Crystal  Case  Functional  Remark  Isotropic ⁶⁹Ga hyperfine coupling [MHz]  Principal ⁶⁹Ga hyperfine value (smallest in size) [MHz]  Principal ⁶⁹Ga hyperfine value (middle in size) [MHz]  Principal ⁶⁹Ga hyperfine value (largest in size) [MHz]
amorphous Ga2O3  Ga atom (neighbours O at 1.87, 1.89, 1.89 and 2.01 Å; nearest metal Ga at 2.86 Å; 1.73 Å from the defect) at an O vacancy (charge +1; the missing O was bonded to 3 Ga; nearest metals Ga at 1.7 Å, Ga at 1.9 Å, Ga at 2.4 Å, Ga at 3.3 Å and Ga at 3.6 Å)  LAK on r2SCAN geometries  not checked against measurements; a learned potential made the glass; the isotropic part lacks core polarization; this form is never the stable one in HSE06  956  915  918  1037